DFT results

Compound & Space group & System & Method & zT_max (n-type, 300 K, calculated κ$_{lat}$) \\
\hline
ordered CdSnSb$_{0.5}$P$_{1.5}$ & C2 & - & derived from AMSET without the carriers' screening of phonons (r²SCAN's bands fitted to HSE06's, with spin-orbit coupling), and from the phonons' Boltzmann equation (r²SCAN+rVV10) & 0.03 \\
SnAs$_2$ & Pbam & temperature: 300 & derived from AMSET without the carriers' screening of phonons (r²SCAN's bands fitted to HSE06's, with spin-orbit coupling), and from the phonons' Boltzmann equation (r²SCAN+rVV10) & 0.10 \\
zinc monoarsenide & P2$_1$/c & temperature: 300 & derived from AMSET without the carriers' screening of phonons (r²SCAN's bands fitted to HSE06's, with spin-orbit coupling), and from the phonons' Boltzmann equation (r²SCAN) & 0.09 \\
AgHg$_2$AlTe$_4$ & Pc & temperature: 300, bands: hse06, carriers: electrons, doping: 19 & derived from AMSET without the carriers' screening of phonons (r²SCAN's bands fitted to HSE06's, with spin-orbit coupling), and from the phonons' Boltzmann equation (r²SCAN+rVV10) & 0.19 \\
Sr$_3$Hg$_3$Sb$_4$ & I$\bar{4}$3d & temperature: 300 & derived from AMSET without the carriers' screening of phonons (r²SCAN's bands fitted to HSE06's, with spin-orbit coupling), and from the phonons' Boltzmann equation (r²SCAN) & 1.36 \\
Li$_3$Zr$_3$TiNi$_4$In$_3$Pb & Cm & temperature: 300 & derived from AMSET without the carriers' screening of phonons (r²SCAN's bands fitted to HSE06's, with spin-orbit coupling), and from the phonons' Boltzmann equation (r²SCAN) & 0.26 \\
Cu4TiSe4 & P-43m & temperature: 300 & derived from AMSET without the carriers' screening of phonons (r²SCAN's bands fitted to HSE06's, with spin-orbit coupling), and from the phonons' Boltzmann equation (r²SCAN) & 0.36 \\
Cu$_9$Sc$_5$Se$_{12}$ & Cm & temperature: 300, bands: hse06, carriers: electrons, doping: 19 & derived from AMSET without the carriers' screening of phonons (r²SCAN's bands fitted to HSE06's, with spin-orbit coupling), and from the phonons' Boltzmann equation (r²SCAN+rVV10) & 0.30 \\